Calculated properties

Crystal & Symmetry & Functional & Result \\
\hline
Ra2PbHfO6 & Fm-3m & DFT-r2SCAN & electron density-of-states effective mass 0.49 m_e; N$_{c}$ at 300 K 8.7e+18 cm^-3; spacing of the two lowest CBs 3.31 eV; m$_{h}$ 1.9 m_e; m$_{h}$* (DOS) 11 m_e; valence band effective density of states N$_{v}$ at 300 K 9.1e+20 cm^-3 \\
SnGaMg$_{6}$ & Amm2 & DFT-r2SCAN & cell volume per atom 21.6 A^3/atom \\
CaI$_{2}$·4H$_{2}$O & P2$_{1}$/c & r²SCAN+rVV10 & magnitude of the I quadrupole coupling constant 127 MHz; highest nuclear quadrupole resonance frequency of iodine 37.0 MHz \\
Nb$_{3}$TeBr$_{3}$Cl$_{4}$ & P3m1 & r²SCAN+rVV10 & average Nb Bader charge 1.50 e; average Te Bader charge -0.38 e; average Br Bader charge -0.56 e; average Cl Bader charge -0.61 e \\